Simulation summary

lithium aluminum oxide (Pmmn) by HSE06 => calculated minimum direct band gap 7.12 eV, mass per unit volume 3.40 g/cc, formation energy with respect to competing phases 115 meV per atom [lab value: LiAlO2 (γ-NaAlO2 type, P41212): density 2.56 g/cm³]
Li5NbO4 (P21/m), no spin by r2SCAN => calculated minimum direct band gap 1.47 eV
R-phase bismuth ferrite by HSE06 => calculated minimum direct band gap 3.57 eV, mass per unit volume 8.27 g/cc, formation energy with respect to competing phases 25 meV per atom [lab value: density 8.4 g/cm³]
Sc₄Ge₄NO₂F₂₇ (P1) by HSE06 => calculated minimum direct band gap 2.74 eV, calculated electronic band gap Eg with SOC included 2.74 eV
Sr₃Cu₂O₄ (C2/c) by r2SCAN => calculated minimum direct band gap 1.95 eV
C₁₂N (R-3) by HSE06 => calculated minimum direct band gap 0.84 eV
LaBiFe₄O₉ (Pmc2₁) by r2SCAN+U => calculated minimum direct band gap 2.68 eV
cuprite-type gold(I) oxide by r2SCAN+U => calculated minimum direct band gap 0.27 eV